Computed values

formula & symmetry & case & functional & magnetic moment [μB/atom] \\
\hline
FePd & R-3m & (11-20) surface, 6.7 Å film & GGA-PBEsol & 1.68 \\
(0001) Sn₂Cr surface & P6₂22 & 9.9-Å-thick slab & GGA-PBEsol & 0.96 \\